Calculated properties

MS-PBEl predicts that In4AuPd in P4/mmm, no. 123 has a DOS within ~0.2 eV of EF of 0.321 states/eV per atom. PBEsol gives Mg2Au3Ag4 in C2/m (at 20 GPa) a DOS within ~0.2 eV of EF of 0.220 states/eV per atom. rVV10 predicts that U2N3I3 in Pm, no. 6 (remark: doubtful) has a DOS within ~0.2 eV of EF of 0.743 states/eV per atom and a spin polarization near the Fermi level of 26.31 %. HSE06 predicts that Fe2YC2 in I4/mmm, no. 139 has a DOS within ~0.2 eV of EF of 0.225 states/eV per atom. r²SCAN gives Ti4C3Pb in R-3m a DOS within ~0.2 eV of EF of 0.446 states/eV per atom. r²SCAN gives Sc2NbSb in Ama2 a DOS within ~0.2 eV of EF of 0.923 states/eV per atom. SCAN+rVV10 predicts that NiIrFeNb in Pmmm, no. 47 (ε_biax = -3% in the (001) plane) has a DOS within ~0.2 eV of EF of 0.429 states/eV per atom, a Fermi-surface average of vF of 4.637 10⁵ m/s, a spin polarization near the Fermi level of -51.74 % and a largest on-site spin moment of 2.072 μ_B. revTPSS predicts that ordered Hf0.5Ti2.5Sn2 in P4/m, no. 83 has a DOS within ~0.2 eV of EF of 0.910 states/eV per atom. MGGAC gives HfNbMn2 in P4/mmm a DOS within ~0.2 eV of EF of 0.608 states/eV per atom, a Fermi-surface average of vF of 4.571 10⁵ m/s, a spin polarization near the Fermi level of -49.43 % and a largest on-site spin moment of 0.469 μ_B. HSE06 predicts that Hf3SSe2Te3 in P3m1 (+1.6% biaxial strain in the (0001) plane) has a DOS within ~0.2 eV of EF of 0.099 states/eV per atom. HSE12 gives Bi2CuAgBa in P4/nmm, no. 129 a DOS within ~0.2 eV of EF of 0.272 states/eV per atom. optB88-vdW predicts that PdSc2Sb3 in P-4m2, no. 115 (ε_biax = +0.75% in the (001) plane) has a DOS within ~0.2 eV of EF of 0.655 states/eV per atom. PBEsol gives Pt2TaSSe5 in P3m1, no. 156 a DOS within ~0.2 eV of EF of 0.299 states/eV per atom. PBEsol gives Ni2RuMgC in P4/mmm, no. 123 a DOS within ~0.2 eV of EF of 0.291 states/eV per atom, a shear modulus (VRH average) of 107.3 GPa, a modulus of elasticity (Hill average) of 275.3 GPa, a C11 of 364.3 GPa, a C12 of 119.9 GPa and a C13 of 108.6 GPa. LDA predicts that BaPdZn3 in Pm-3m has a DOS within ~0.2 eV of EF of 0.561 states/eV per atom. rev-vdW-DF2 predicts that Sn2TaS4Se2 in C2/m, no. 12 has a DOS within ~0.2 eV of EF of 0.232 states/eV per atom. r²SCAN predicts that InYOTe2 in P4/nmm, no. 129 has a DOS within ~0.2 eV of EF of 0.374 states/eV per atom, a shear modulus (VRH average) of 17.27 GPa, a modulus of elasticity (Hill average) of 45.11 GPa, a C11 of 88.23 GPa, a C12 of 67.40 GPa and a C13 of 15.48 GPa. r2SCAN-L predicts that VTaSi2As2 in P4mm, no. 99 (under biaxial strain of +3.6% in the (110) plane, other dimensions fixed) has a DOS within ~0.2 eV of EF of 0.284 states/eV per atom. HSE06 predicts that Ta3W3Mo2 in Immm (+2.4% uniaxial strain along [001]) has a DOS within ~0.2 eV of EF of 0.440 states/eV per atom, an E_strain of 8.132 meV/atom and a uniaxial stress σ (positive in tension) of 6.654 GPa. PBEsol+SOC predicts that Al3Ni2Co3Ti2 in P4mm, no. 99 has a DOS within ~0.2 eV of EF of 0.819 states/eV per atom, a largest on-site spin moment of 0.868 μ_B and a largest magnitude of the atomic orbital moment μL of 0.030 μ_B. MS1 gives MnU2 in P6/mmm, no. 191 a DOS within ~0.2 eV of EF of 1.420 states/eV per atom, a Fermi-surface average of vF of 2.422 10⁵ m/s, a spin polarization near the Fermi level of 18.12 % and a largest on-site spin moment of 2.522 μ_B. PBEsol gives IrNbSi in P-62m, no. 189 (using the MoIrSi cell parameters) a DOS within ~0.2 eV of EF of 0.947 states/eV per atom. r²SCAN gives Ti2Sb2TeSe in Imm2, no. 44 (under 0.5 GPa) a DOS within ~0.2 eV of EF of 0.197 states/eV per atom. SCAN gives FeCo2Zn in Fm-3m a DOS within ~0.2 eV of EF of 0.927 states/eV per atom, a Fermi-surface average of vF of 2.927 10⁵ m/s, a spin polarization near the Fermi level of -65.20 % and a largest on-site spin moment of 2.838 μ_B.